Simulation summary

- AgAu₅ in Amm2, No. 38: r²SCAN unscreened free-carrier plasma energy ħω_p 8.28 eV, minimum unscreened plasma energy over polarizations 7.90 eV, lowest plasmon energy 22.35 eV, plasmonic quality factor −ε1/ε2 at 633 nm 3.5, solar absorptance of an opaque sample 20 %, daylight transmission at 10 nm thickness 53 %
- AgCa₄PdPt₂ in R3̄m, No. 166: r²SCAN unscreened free-carrier plasma energy ħω_p 4.48 eV, lowest plasmon energy 10.02 eV, plasmonic quality factor −ε1/ε2 at 633 nm 1.1, solar absorptance of an opaque sample 34 %, daylight transmission at 10 nm thickness 39 %, hyperbolic window width 0.00 eV
- Hf3CPN in P-3m1: r²SCAN unscreened free-carrier plasma energy ħω_p 3.42 eV, minimum unscreened plasma energy over polarizations 1.73 eV, lowest plasmon energy 20.70 eV, plasmonic quality factor −ε1/ε2 at 633 nm 0.62, solar absorptance of an opaque sample 40 %, daylight transmission at 10 nm thickness 33 %
- La₆S₂SbSe₃ in C2/m, No. 12: r2SCAN+rVV10 unscreened free-carrier plasma energy ħω_p 3.57 eV, minimum unscreened plasma energy over polarizations 3.13 eV, lowest plasmon energy 11.41 eV, solar absorptance of an opaque sample 51 %, daylight transmission at 10 nm thickness 68 %, hyperbolic window width 0.00 eV
- ScZrMn4 in F-43m: r²SCAN unscreened free-carrier plasma energy ħω_p 2.88 eV, lowest plasmon energy 8.01 eV, plasmonic quality factor −ε1/ε2 at 633 nm 0.07, solar absorptance of an opaque sample 42 %, daylight transmission at 10 nm thickness 24 %, average interband dielectric loss factor ε″ over the 800–2500 nm band 41
- As₆Sc₅Zr in C2/m, No. 12: r²SCAN unscreened free-carrier plasma energy ħω_p 3.53 eV, minimum unscreened plasma energy over polarizations 3.46 eV, lowest plasmon energy 17.52 eV, solar absorptance of an opaque sample 58 %, daylight transmission at 10 nm thickness 30 %, hyperbolic window width 0.00 eV
- Ag₃La₂Y in P4/mmm, No. 123: r²SCAN unscreened free-carrier plasma energy ħω_p 4.56 eV, minimum unscreened plasma energy over polarizations 3.85 eV, lowest plasmon energy 11.02 eV, plasmonic quality factor −ε1/ε2 at 633 nm 0.47, solar absorptance of an opaque sample 40 %, daylight transmission at 10 nm thickness 40 %
- Cu₃Sc₂Si in P6₃/mmc, No. 194: r²SCAN unscreened free-carrier plasma energy ħω_p 2.99 eV, minimum unscreened plasma energy over polarizations 2.87 eV, lowest plasmon energy 15.33 eV, solar absorptance of an opaque sample 44 %, daylight transmission at 10 nm thickness 27 %, hyperbolic window width 0.00 eV
- Pd₃Sc₂Si in P6₃/mmc, No. 194: r²SCAN unscreened free-carrier plasma energy ħω_p 3.16 eV, minimum unscreened plasma energy over polarizations 2.42 eV, lowest plasmon energy 13.75 eV, plasmonic quality factor −ε1/ε2 at 633 nm 0.09, solar absorptance of an opaque sample 41 %, daylight transmission at 10 nm thickness 25 %
- AuMg₂PtSc₂Zn₂ in P4̄m2, No. 115: r²SCAN unscreened free-carrier plasma energy ħω_p 5.41 eV, lowest plasmon energy 12.81 eV, plasmonic quality factor −ε1/ε2 at 633 nm 0.82, solar absorptance of an opaque sample 35 %, daylight transmission at 10 nm thickness 47 %, hyperbolic window width 0.00 eV
- NbIr2Cu in I4/mmm: r²SCAN unscreened free-carrier plasma energy ħω_p 5.72 eV, minimum unscreened plasma energy over polarizations 5.03 eV, lowest plasmon energy 14.55 eV, solar absorptance of an opaque sample 39 %, daylight transmission at 10 nm thickness 20 %, hyperbolic window width 0.00 eV
- AgPt₄Sn₃Sr₂ in P4̄m2, No. 115: r²SCAN unscreened free-carrier plasma energy ħω_p 4.68 eV, minimum unscreened plasma energy over polarizations 3.75 eV, lowest plasmon energy 11.87 eV, plasmonic quality factor −ε1/ε2 at 633 nm 0.53, solar absorptance of an opaque sample 37 %, daylight transmission at 10 nm thickness 39 %